Computed values

Q: What does WC give for AuLi₃ [Pm3̄m, #221]?
A: The density of states within about 0.2 eV of the Fermi level is 0.328 states/eV per atom.